First-principles data

formula; space group; theory; result
Li9Ta11N16; R-3m; DFT-r2SCAN; "mass density 10.89 g/cc; energy relative to the most stable decomposition products 79 meV/atom; E_coh 6.12 eV/atom; Fermi-level density of states 0.15 per eV per atom"
Ba3Sc2Cr2As2O5; I4/mmm; DFT-r2SCAN; "mass density 5.52 g/cc; energy relative to the most stable decomposition products -15 meV/atom; E_coh 5.43 eV/atom; Fermi-level density of states 0.32 per eV per atom"
Pd25Ge9; P-3; DFT-r2SCAN; "mass density 10.88 g/cc; energy relative to the most stable decomposition products 15 meV/atom; E_coh 4.48 eV/atom; Fermi-level density of states 0.38 per eV per atom"
TaW3Mo16N10; Imm2; DFT-r2SCAN; "mass density 11.03 g/cc; energy relative to the most stable decomposition products 85 meV/atom; Fermi-level density of states 0.51 per eV per atom"